DFT results

- Mg2HgS3 (Cmc21): r²SCAN+rVV10 bulk modulus 61 GPa
- MgF₂ (magnesium fluoride) (P2/m): r²SCAN+rVV10 bulk modulus 56 GPa [expt.: MgF2 (P42/mnm): bulk modulus = 99.1 GPa]
- BaCuSi4O10 (P4/ncc): r²SCAN+U bulk modulus 93 GPa
- Ni₆RuPt₅ intermetallic (Pmmm): r2SCAN meta-GGA bulk modulus 232 GPa